First-principles data

Calculations on YGa$_{3}$Te$_{6}$ (space group P$\bar{3}$1c, no. 163) with r²SCAN+rVV10 yield a mass density of 4.41 g/cc, an E$_{hull}$ (compound itself excluded from the hull) of 50 meV/atom and an E$_{coh}$ of 3.50 eV per atom.
In experiments on Ag2Se (P212121), the cohesive energy is 2.91 eV per atom (heats of formation). In experiments on Ag2Se (naumannite, P212121), the density is 8.24 g/cm³ (calculated from X-ray cell). With r2SCAN, we obtain for silver selenide (Ag$_{2}$Se) (space group Cmcm, no. 63) a mass density of 8.48 g/cc, an E$_{hull}$ (compound itself excluded from the hull) of 51 meV/atom, an E$_{coh}$ of 2.84 eV per atom and a density of states at the Fermi level of 0.10 per eV per atom.
With r²SCAN+rVV10, we obtain for Hg$_{3}$Cd$_{2}$Be$_{5}$Te$_{10}$ (space group Pna2$_{1}$, no. 33) a mass density of 6.43 g/cc, an E$_{hull}$ (compound itself excluded from the hull) of 16 meV/atom and an E$_{coh}$ of 2.83 eV per atom.
Calculations on VTcO$_{3}$ (space group R32, no. 155) with r²SCAN+U yield a mass density of 6.27 g/cc and an E$_{hull}$ (compound itself excluded from the hull) of 51 meV/atom.
With PBEsol, we obtain for RbTlCa6Nb16O32 (space group P1) a mass density of 5.77 g/cc, an E$_{hull}$ (compound itself excluded from the hull) of 9 meV/atom and a density of states at the Fermi level of 0.08 per eV per atom.
With r²SCAN+rVV10, we obtain for LaYO$_{2}$(CN$_{2}$) (space group P2$_{1}$/c, no. 14) a mass density of 5.21 g/cc, an E$_{hull}$ (compound itself excluded from the hull) of 30 meV/atom and an E$_{coh}$ of 6.87 eV per atom.
With r²SCAN+rVV10, we obtain for RaCu2Te2 (space group Pnma) a mass density of 7.68 g/cc, an E$_{hull}$ (compound itself excluded from the hull) of 22 meV/atom and an E$_{coh}$ of 3.80 eV per atom.
With r2SCAN, we obtain for Ta$_{4}$W$_{2}$C$_{5}$ (space group C2/m, no. 12) a mass density of 15.06 g/cc, an E$_{coh}$ of 8.19 eV per atom and a density of states at the Fermi level of 0.449 per eV per atom.
Calculations on HoInO$_{3}$ (space group Pnma, no. 62) with r2SCAN yield a mass density of 8.50 g/cc and an E$_{hull}$ (compound itself excluded from the hull) of 49 meV/atom.
With r2SCAN, we obtain for stillwellite-type BaBAsO$_{5}$ a mass density of 4.56 g/cc, an E$_{hull}$ (compound itself excluded from the hull) of -17 meV/atom and an E$_{coh}$ of 5.52 eV per atom.
Calculations on Li$_{6}$InN$_{3}$ (space group P6$_{3}$/m, no. 176) with r2SCAN yield a mass density of 2.88 g/cc and an E$_{coh}$ of 2.85 eV per atom.
With r²SCAN+rVV10, we obtain for Sc$_{5}$AsS$_{4}$ (space group Immm, no. 71) a mass density of 3.93 g/cc, an E$_{hull}$ (compound itself excluded from the hull) of 12 meV/atom, an E$_{coh}$ of 5.69 eV per atom and a density of states at the Fermi level of 0.47 per eV per atom.
Measurements on BPO4 (I-4) find a density of 2.807 g/cm³ (tetragonal, X-ray density, hydrothermally grown). Calculations on cristobalite-type boron phosphate (space group I$\bar{4}$, no. 82) with r2SCAN yield a mass density of 2.79 g/cc, an E$_{hull}$ (compound itself excluded from the hull) of -185 meV/atom and an E$_{coh}$ of 5.97 eV per atom.
Calculations on Fe4RhPt4B (space group P1) with r2SCAN yield a mass density of 13.91 g/cc, an E$_{hull}$ (compound itself excluded from the hull) of 185 meV/atom, an E$_{coh}$ of 5.46 eV per atom and a density of states at the Fermi level of 0.56 per eV per atom.
With r2SCAN, we obtain for Ba$_{3}$CaMgSi$_{2}$N$_{6}$ (space group Fdd2, no. 43) a mass density of 4.73 g/cc, an E$_{hull}$ (compound itself excluded from the hull) of 25 meV/atom and an E$_{coh}$ of 4.87 eV per atom.
With r2SCAN, we obtain for PtReN$_{2}$ (space group P$\bar{6}$m2, no. 187) a mass density of 15.28 g/cc, an E$_{hull}$ (compound itself excluded from the hull) of -118 meV/atom, an E$_{coh}$ of 5.93 eV per atom and a density of states at the Fermi level of 0.13 per eV per atom.
Calculations on ZnP$_{2}$O$_{6}$N$_{2}$H$_{6}$ (space group P$\bar{3}$, no. 147) with r²SCAN+D4 yield a mass density of 2.91 g/cc and an E$_{hull}$ (compound itself excluded from the hull) of 32 meV/atom.
Calculations on MoCd$_{7}$As$_{16}$ (space group I222, no. 23) with r2SCAN yield a mass density of 5.70 g/cc, an E$_{hull}$ (compound itself excluded from the hull) of 123 meV/atom and an E$_{coh}$ of 2.50 eV per atom.
With r²SCAN+rVV10, we obtain for MgInAsTe (space group R3m, no. 160) a mass density of 4.65 g/cc, an E$_{hull}$ (compound itself excluded from the hull) of 41 meV/atom and an E$_{coh}$ of 3.16 eV per atom.
With PBEsol, we obtain for CsMg2Au4 (space group P4/mmm) a mass density of 9.62 g/cc, an E$_{hull}$ (compound itself excluded from the hull) of 134 meV/atom and a density of states at the Fermi level of 0.34 per eV per atom.
With r²SCAN+rVV10, we obtain for Cs$_{2}$ZnSe$_{2}$ (space group C2/m, no. 12) a mass density of 3.75 g/cc and an E$_{coh}$ of 2.84 eV per atom.
Calculations on Ca$_{2}$Rh$_{2}$Al (space group Immm, no. 71) with r2SCAN yield a mass density of 5.09 g/cc, an E$_{hull}$ (compound itself excluded from the hull) of 5 meV/atom, an E$_{coh}$ of 4.40 eV per atom and a density of states at the Fermi level of 0.42 per eV per atom.
With r²SCAN+rVV10, we obtain for GaAlS$_{3}$ (space group Cmc2$_{1}$, no. 36) a mass density of 3.28 g/cc, an E$_{hull}$ (compound itself excluded from the hull) of 5 meV/atom and an E$_{coh}$ of 4.24 eV per atom.
With HSE06, we obtain for NaLi3Ca2Zr2F16 (space group P-4) a mass density of 3.51 g/cc and an E$_{hull}$ (compound itself excluded from the hull) of 15 meV/atom.
Calculations on Sc2O2Te (space group P21/m) with r²SCAN+rVV10 yield a mass density of 4.90 g/cc and an E$_{coh}$ of 6.41 eV per atom.
With r2SCAN, we obtain for Sc$_{3}$PdAl$_{2}$ (space group Fd$\bar{3}$m, no. 227) a mass density of 4.25 g/cc, an E$_{hull}$ (compound itself excluded from the hull) of 15 meV/atom, an E$_{coh}$ of 4.52 eV per atom and a density of states at the Fermi level of 0.71 per eV per atom.
With r²SCAN+rVV10, we obtain for CsHfSbTe (space group R3m, no. 160) a mass density of 6.76 g/cc, an E$_{hull}$ (compound itself excluded from the hull) of 119 meV/atom, an E$_{coh}$ of 4.05 eV per atom and a density of states at the Fermi level of 0.03 per eV per atom.
With r2SCAN, we obtain for BaIr$_{4}$Sb$_{12}$ (space group Im$\bar{3}$, no. 204) a mass density of 9.34 g/cc, an E$_{hull}$ (compound itself excluded from the hull) of 53 meV/atom, an E$_{coh}$ of 4.03 eV per atom and a density of states at the Fermi level of 0.67 per eV per atom.
With r²SCAN+rVV10, we obtain for Ba$_{3}$Ni$_{2}$Ge$_{2}$S$_{3}$ (space group I4/mmm, no. 139) a mass density of 5.29 g/cc, an E$_{hull}$ (compound itself excluded from the hull) of 177 meV/atom, an E$_{coh}$ of 4.79 eV per atom and a density of states at the Fermi level of 0.31 per eV per atom.
With r2SCAN, we obtain for Li2Te2O5 (space group Pbcn) a mass density of 4.55 g/cc, an E$_{hull}$ (compound itself excluded from the hull) of 5 meV/atom and an E$_{coh}$ of 3.97 eV per atom.
Calculations on Sc2Zr7O2N8 (space group R-3m) with r2SCAN yield a mass density of 6.36 g/cc, an E$_{hull}$ (compound itself excluded from the hull) of 113 meV/atom, an E$_{coh}$ of 7.02 eV per atom and a density of states at the Fermi level of 0.19 per eV per atom.
Calculations on K4(O2)3 (space group C2) with r2SCAN yield a mass density of 2.49 g/cc, an E$_{hull}$ (compound itself excluded from the hull) of 1 meV/atom, an E$_{coh}$ of 3.08 eV per atom and a density of states at the Fermi level of 0.67 per eV per atom.